r²SCAN gives an O atom (bonded to 2 In, 1 Ga and 1 Zn; 3.80 Å from the defect) at an O vacancy holding two H (charge 0; as two H on metals; the missing O was bonded to 1 In, 1 Ga and 1 Zn; nearest metals Ga at 1.8 Å, Zn at 2.2 Å, In at 2.3 Å, Zn at 2.8 Å and Ga at 3.6 Å) in amorphous InGaZnO4 (remark: such values missed their lab check; a learned potential made the glass; includes a lasting rearrangement of the glass) a quadrupole coupling C_Q of ¹⁷O of -3.28 MHz and a field-gradient asymmetry η of 0.62.